Simulation summary

Compound, Case, Functional, Remark, Result
single gas-phase pair of neutral Lu atoms, "lowest electronic state found, the interaction energy over the bare nuclei's repulsion", scalar-relativistic r2SCAN, not checked against measurements, Coulomb screening function at an internuclear distance of 0.4 Å 0.0529; Coulomb screening function at an internuclear distance of 0.45 Å 0.0411; Coulomb screening function at an internuclear distance of 0.5 Å 0.0324; Coulomb screening function at an internuclear distance of 0.6 Å 0.0200; Coulomb screening function at an internuclear distance of 0.7 Å 0.0125; Coulomb screening function at an internuclear distance of 0.8 Å 0.00806
isolated neutral Tc–Re diatomic system, "lowest electronic state found, the interaction energy over the bare nuclei's repulsion", scalar-relativistic r2SCAN, "not checked against measurements; r2SCAN's free Tc atom has a configuration that isn't the lowest in CCSD(T); lacks spin-orbit coupling, which matters here", Coulomb screening function at an internuclear distance of 1.8 Å -6.96e-05; Coulomb screening function at an internuclear distance of 2 Å -0.000129